Computed values

Formula & Case & Method & Remark & Thermochemical threshold energy at 0 K [eV] \\
\hline
gas-phase dissociative ionization e⁻ + Hf(NMe2)3(NEtMe) → Hf(NMe2)2(NEtMe)⁺ + NMe2 + 2 e⁻ & - & r²SCAN-D4//ωB97X-D3(BJ) & not checked against measurements & 9.07 \\
gas-phase dissociative ionization e⁻ + GeHMe → GeMe⁺ + H + 2 e⁻ & - & B2GP-PLYP-D3(BJ)//ωB97X-D3(BJ) & not checked against measurements & 9.77 \\
gas-phase ion-pair formation e⁻ + ZrCp(NMe2)2 → Zr(NMe2)2⁺ + Cp⁻ + e⁻ & - & r²SCAN-D4//ωB97X-D3(BJ) & not checked against measurements & 7.99 \\
gas-phase dissociative ionization e⁻ + ZnMe(CH2Ph) → Zn(CH2Ph) + CH3⁺ + 2 e⁻ & - & ωB97M-V//ωB97X-D3(BJ) & not checked against measurements & 12.83 \\
dissociative electron attachment to gas-phase GaCl2(NSi2H6) yielding GaCl(NSi2H6)⁻ + Cl & - & ωB97M-V//ωB97X-D3(BJ) & not checked against measurements & 1.29 \\
gas-phase ion-pair formation e⁻ + AlH(OMe) → Al(OMe)⁺ + H⁻ + e⁻ & - & ωB97M-V//ωB97X-D3(BJ) & not checked against measurements & 9.36 \\
C2H3F⁺ formation from gas-phase CH2FCH2 (e⁻ + CH2FCH2 → C2H3F⁺ + H + 2e⁻) & parent molecule: 2-fluoroethyl radical & PBE0-D3(BJ)//ωB97X-D3(BJ) & not checked against measurements & 11.51 \\
the gas-phase dissociative ionization e⁻ + n-Si4H10 → SiH3SiH2SiH2 + SiH3⁺ + 2 e⁻ & parent molecule: tetrasilane & r²SCAN-D4//ωB97X-D3(BJ) & not checked against measurements & 11.28 \\
dissociative electron attachment to gas-phase C2H3 yielding CH2C⁻ + H & parent molecule: vinyl radical & B2GP-PLYP-D3(BJ)//ωB97X-D3(BJ) & not checked against measurements & 2.86 \\
the gas-phase dissociative electron attachment e⁻ + CClBrI → CClBr⁻ + I & - & r²SCAN-D4//ωB97X-D3(BJ) & not checked against measurements & -0.11 \\
fragmentation of a free CdH molecule into atomic cadmium and the H⁻ anion upon electron capture & - & ωB97M-V//ωB97X-D3(BJ) & not checked against measurements & 0.06 \\
gas-phase ion-pair formation e⁻ + SrCp → Sr⁺ + Cp⁻ + e⁻ & - & ωB97M-V//ωB97X-D3(BJ) & not checked against measurements & 6.85 \\